Calculations on a half-Heusler AuBiCa(110) slab (4.8 Å thick layer) with DFT-PBEsol yield an electron work function of 3.19 eV.